DFT results

an N dangling bond (backed by two Si and one Ga) with O in place of the N near the interface of Si3N4 on the polar faces of Al0.25Ga0.75N, 1.4 Å into the amorphous Si3N4 from interface 1, the metal face, (0001), of Al0.25Ga0.75N against Si3N4 by hybrid DFT (HSE06) (remark: one site in one model; the defect moves or rebonds away from this site; not checked against measurements) => reaction energy for passivation exchanging atoms with gas-phase O2 and N2, Fermi level at mid-gap of Al0.25Ga0.75N, exothermic negative -3.17 eV